Computed values

Calculations on Fe15GaGe4 [P4/mmm] with SevenNet-l3i5 (machine-learned potential) yield a formation energy per atom of -0.19 eV per atom.
Calculations on MnFeCo₃Ni₃ [C2/m] with GGA-PBEsol yield a mean atomic volume of 10.6 Å³ per atom.
Calculations on ordered Ru₈Si₀.₅Ge₀.₅ [C2/m] with MACE-MPA-0 (machine-learned potential) yield a mean atomic volume of 14.0 Å³ per atom.
Calculations on Si substituting for As (site 1 of 2) in ordered GaP₀.₂₅As₀.₅Sb₀.₂₅ [Pm] (1 in 8) with HSE yield a theoretical widest band gap in the vicinity of the Fermi level of 0.535 eV and a theoretical electronic gap between occupied and empty levels of 0.000 eV.